Simulation summary

According to HSE06+D3(BJ), an Ag substitutional on Hg (Ag(Hg)) in HgO (mercury monoxide) (C2/c) (1/18 substitution) has a calculated largest eigenvalue gap in the neighborhood of the Fermi level of 1.593 eV, a calculated occupied-unoccupied gap of 1.593 eV, a net spin magnetic moment per cell of 1 μB and a largest atomic spin magnetic moment of 0.460 μB. Experiment gives undoped HgO (Pnma) a band gap of 2.21 eV (300 K). According to HSE06, stannite-type ZnCu2GeTe4 (remark: doubtful) has a calculated largest eigenvalue gap in the neighborhood of the Fermi level of 0.398 eV.